Simulation summary

Ag6Al8S15 (F23, cubic) was studied in r2SCAN+rVV10, where its formation energy equals -0.81 eV/atom.
The (001) surface of Li2Ca2ZnGeAs4 (C2/m) was studied in r²SCAN, where its work function equals 3.89 eV.
Th2TeSe (R-3m, rhombohedral) was studied in r2SCAN+rVV10, where its magnetic moment equals 0.00 μB/atom.
Within r²SCAN, a neutral N vacancy in Mn2Ti7N9 (Fm-3m) (N-rich) is found to have a formation energy of 0.75 eV.
Within HSE, Cs2CuAlCl2F4 (P21/m) is found to have a volume of 30.0 Å³/atom.
Within r²SCAN, Ca5Mn2N6 (Pm, monoclinic) is found to have a volume of 16.8 Å³/atom.
NpZrC2 (R-3m, rhombohedral) was studied in r²SCAN, where its bulk modulus equals 185 GPa.
the pyrochlore Hg2Ta2O7(331) surface was studied in r2SCAN+rVV10, where its surface energy equals 1.41 J/m2.
Sc3O (P-3m1, trigonal) was studied in SCAN, where its density equals 3.39 g/cm³ and its states at Fermi level equals 0.50 per eV per atom.
Within r²SCAN, Nd2GeO4 (C2/m, monoclinic) is found to have a bulk modulus of 114 GPa.
Pd8Be7Al (Pm-3m, cubic) (spin polarisation off) was studied in r²SCAN, where its formation energy equals -0.59 eV/atom.
Ti6ZnAl (P-6m2, hexagonal) was studied in r²SCAN, where its density equals 4.79 g/cm³, its energy above competing phases equals 20 meV/atom, its cohesive energy equals 4.34 eV/atom and its states at Fermi level equals 0.75 per eV per atom.